Calculated properties

r2SCAN meta-GGA gives cubic PtFe3N (space group Pm-3m) a mean atoms-in-molecules (AIM) basin volume for Fe of 9.4 Å³, a mean atoms-in-molecules (AIM) basin volume for Pt of 20.1 Å³ and a mean atoms-in-molecules (AIM) basin volume for N of 8.5 Å³.
r2SCAN meta-GGA gives monoclinic VLiO2F2 (space group P21/c) a nearest-neighbour bond length d(V–O) of 1.61 Å, a nearest-neighbour bond length d(V–F) of 1.86 Å and a nearest-neighbour bond length d(Li–F) of 1.90 Å.
r2SCAN+rVV10 gives orthorhombic Bi4Ag4Ba3 (space group Immm) an average net Bader charge per Ba atom of 1.25 e, an average net Bader charge per Ag atom of -0.22 e and an average net Bader charge per Bi atom of -0.72 e.
r2SCAN meta-GGA predicts that orthorhombic In5TiSc6 (space group Cmmm) has a fractional change in magnetic moment per fractional change in volume of 0.56 and a bulk modulus under hydrostatic loading of 74.4 GPa.
HSE06 hybrid DFT predicts that tetragonal SnNa4S4 (space group P-421c) has a calculated smallest direct gap of 3.20 eV, a calculated band gap including spin-orbit coupling of 3.19 eV and a calculated smallest same-k valence-to-conduction gap with SOC of 3.19 eV. Experiment gives SnNa4S4 (tetragonal, second modification) a band gap of 3.25 eV.
r2SCAN+U+rVV10 gives triclinic MnHgK2Cl6 (space group P-1) a mean atoms-in-molecules (AIM) basin volume for K of 22.2 Å³, a mean atoms-in-molecules (AIM) basin volume for Hg of 19.4 Å³, a mean atoms-in-molecules (AIM) basin volume for Mn of 11.0 Å³ and a mean atoms-in-molecules (AIM) basin volume for Cl of 30.6 Å³.
r2SCAN meta-GGA predicts that FeIr8 (space group I4/mmm) has a resistivity–mean free path product along the worst axis of 8.32 ×10⁻¹⁶ Ω m² and a charge-current spin polarization Pj of -11 %.
r2SCAN meta-GGA predicts that hexagonal RhNiTa (space group P63/mmc) has a resistivity–mean free path product along the worst axis of 35.3 ×10⁻¹⁶ Ω m².
r2SCAN+U gives rhombohedral Ca3Cr2Se6O18 (space group R-3c) a valence-band hole effective mass within the ab plane of 6.0 m_0 and a hole effective mass along the c axis of 8.2 m_0.
r2SCAN meta-GGA gives orthorhombic InPt2Sr (space group Pmma) a width of the photon-energy range with hyperbolic dispersion of 0.00 eV and a mean ε2 over 800–2500 nm (interband only, no Drude term) of 29.
r2SCAN meta-GGA predicts that LaAg4ZnAl2 (space group R-3m) has a small-sphere absorption in water over the 400–700 nm range of 21 μm²/μm³ and a small-sphere absorption in water over the 700–1350 nm range of 3.8 μm²/μm³.
r2SCAN meta-GGA gives PbTiO3 (space group C2/c) a calculated smallest same-k valence-to-conduction gap with SOC of 3.01 eV.
r2SCAN meta-GGA predicts that monoclinic PaScCa2N4 (space group P2/m) has a formation energy relative to the convex hull of 52 meV atom⁻¹, an energy of cohesion of 5.97 eV per atom, a crystal density of 5.99 g/cm^3 and a formation enthalpy with spin-orbit coupling of -1.764 eV per atom.
r2SCAN meta-GGA predicts that Ba4Zn6F19 (space group I23) has a mean ε2 over 800–2500 nm (interband only, no Drude term) of 0.40.
r2SCAN+U predicts that monoclinic CoO5S (space group C2/c) has a V/N of 11.4 Å^3/atom.
r2SCAN meta-GGA gives cubic Ga12PdLu4 (space group Im-3m) an elastic constant C11 of 164 GPa, an elastic constant C12 of 53.6 GPa and an elastic constant C44 of 59.4 GPa.
r2SCAN meta-GGA predicts that orthorhombic Ga2Au2Cu (space group Cmc21) has a resistivity–mean free path product along the worst axis of 27.4 ×10⁻¹⁶ Ω m².
r2SCAN+rVV10 gives monoclinic PaTe2Cl2 (space group C2/m) a N_6d(EF) of Pa in states/(eV·Pa atom) of 0.075, a N_5f(EF) of Pa in states/(eV·Pa atom) of 1.52, a N_5s(EF) of Te in states/(eV·Te atom) of 0.014, a N_5p(EF) of Te in states/(eV·Te atom) of 0.17 and a N_3p(EF) of Cl in states/(eV·Cl atom) of 0.027.
r2SCAN meta-GGA gives CaMo13P9 (space group P-6m2) a Vzz(Ca) of 0.40 ×10²¹ V/m², a quadrupole asymmetry parameter for calcium of 0.00, an absolute value of the nuclear quadrupole coupling constant of calcium of 0.397 MHz and a highest Ca NQR frequency of 0.085 MHz.
r2SCAN meta-GGA gives Ti4BN2 (space group Cmcm) a colour parameter L* of 74, a CIELAB a* of 3, a yellowness (b*) of 0.00 and a chroma C* of 4.
r2SCAN meta-GGA gives orthorhombic AlMnTa (space group Imma) a resistivity–mean free path product along the worst axis of 49.9 ×10⁻¹⁶ Ω m².
r2SCAN meta-GGA gives orthorhombic Cu3Ca2P4 (space group Ibam) (remark: metallic, and in good metals electrons carry most of the heat) a Pugh's ratio B/G of 1.53, a longitudinal sound velocity vL of 6.08 km/s, a shear-wave speed cs of 3.59 km/s, an average speed of sound of 3.98 km/s, a θD of 464 K and a theoretical minimum κL of 1.1 W/mK.
r2SCAN meta-GGA predicts that tetragonal Ga6In (space group P4/nbm) has a resistivity–mean free path product along the worst axis of 12.3 ×10⁻¹⁶ Ω m².
r2SCAN+rVV10 predicts that monoclinic ReTlCl6 (space group C2/c) has a magnitude of ms(Re) with SOC of 1.23 Bohr magnetons and a net spin magnetisation including spin-orbit coupling of 1.94 μB per formula unit.
r2SCAN meta-GGA gives Sr3In2Si4 (space group C2/m) an average net Bader charge per Sr atom of 1.35 e, an average net Bader charge per In atom of 0.08 e and an average net Bader charge per Si atom of -1.05 e.
r2SCAN meta-GGA gives orthorhombic Mn2ScB4 (space group Immm) a fractional change in magnetic moment per fractional change in volume of 1.27 and a bulk modulus under hydrostatic loading of 195 GPa.
r2SCAN meta-GGA predicts that monoclinic In4Ag2Ba3 (space group C2/m) has an average net Bader charge per Ba atom of 1.21 e, an average net Bader charge per Ag atom of -0.71 e and an average net Bader charge per In atom of -0.55 e.
r2SCAN+rVV10 gives tetragonal SnCdNa2Se4 (space group I-4) a conduction-band density-of-states effective mass of 0.26 m_0, a conduction band effective density of states Nc at 300 K of 3.3e+18 cm^-3, an energy distance from the lowest conduction band to the next of 1.79 eV, a mh* of 0.77 m_0, a density-of-states mass md* for holes of 0.79 m_0 and an effective DOS Nv (T = 300 K) of 1.8e+19 cm^-3.
r2SCAN meta-GGA predicts that hexagonal HfS (space group P63/mmc) has a resistivity–mean free path product along the worst axis of 23.0 ×10⁻¹⁶ Ω m².
r2SCAN meta-GGA predicts that tetragonal Mo5SiB2 (space group I4/mcm) has an absorptive part of the interband relative permittivity at 0.5 eV of 151, an absorptive part of the interband relative permittivity at 0.75 eV of 80, an absorptive part of the interband relative permittivity at 1 eV of 60, an absorptive part of the interband relative permittivity at 1.25 eV of 37, an absorptive part of the interband relative permittivity at 1.5 eV of 26 and an absorptive part of the interband relative permittivity at 2 eV of 15.
r2SCAN meta-GGA predicts that tetragonal Ru2NdGe2 (space group I4/mmm) has a N_5d(EF) of Nd in states/(eV·Nd atom) of 0.50, a N_4d(EF) of Ru in states/(eV·Ru atom) of 0.51, a N_4s(EF) of Ge in states/(eV·Ge atom) of 0.027 and a N_4p(EF) of Ge in states/(eV·Ge atom) of 0.17.
r2SCAN+U predicts that monoclinic Bi2CuSe4O12 (space group P21/c) has a formation energy from the elements of -1.08 eV per atom.